Simulation summary

RbMgIrCl6 [P312], (11-20) surface, 6.3 Å film
functional: hybrid DFT (HSE06)
calculated smallest direct gap: 2.368 eV

TeSe2 [R-3m]
functional: HSE06+D3
calculated smallest direct gap: 0.621 eV

Cs3Rb2AuBi2 [R-3m]
functional: optB88-vdW
calculated smallest direct gap: 0.817 eV

chalcopyrite CuBSe2 [I-42d]
functional: DFT (r2SCAN)
calculated smallest direct gap: 1.715 eV

BaPdS2 [Cmcm], (110) surface, 17.0 Å film
functional: hybrid DFT (HSE06)
calculated smallest direct gap: 1.577 eV

InGa4P2As3 [I-4m2], (100) facet, film 4.0 angstroms in thickness
functional: HISS
calculated smallest direct gap: 2.455 eV

Na5InS4 [P21/m]
functional: hybrid DFT (HSE06)
calculated smallest direct gap: 3.091 eV

BaO6Br2 [C2/c], (010) surface, 8.1 Å film
functional: DFT (PBEsol)
calculated smallest direct gap: 4.125 eV

Cs2HOCl, (010) film, about 9 Å thick (on the ordered crystal's own axes), with Rb for the outermost Cs
functional: HISS
calculated smallest direct gap: 5.376 eV

K2Sn3Te5 [C2/m], (100) facet, film 6.8 angstroms in thickness
functional: hybrid DFT (HSE06)
calculated smallest direct gap: 0.672 eV

RaAs2O6 [P-31m], (10-11) surface, 10.4 Å film
functional: rMS-RPBEl
calculated smallest direct gap: 3.546 eV

Ga2GeTe [I-42d], (110) facet, film 16.8 angstroms in thickness
functional: DFT (PBEsol)
calculated smallest direct gap: 0.619 eV

Li4SrBi2 [R-3m]
functional: HSE12+SOC
calculated smallest direct gap: 0.885 eV
hole mass (harmonic mean over directions): 0.138 m_e

Cu2HgGeSSe3 [Cm], (010) surface, 4.0 Å film
functional: DFT (PBEsol)
calculated smallest direct gap: 1.365 eV

RbCu2I3 [Pnma], (100) surface, 13.9 Å film
functional: hybrid DFT (HSE06)
calculated smallest direct gap: 3.515 eV

MgCdZnS3 [P63mc], (10-10) facet, film 10.3 angstroms in thickness
functional: DFT-LDA
remark: doubtful: the gap is so narrow that the bands may be crossed or inverted
calculated smallest direct gap: 0.047 eV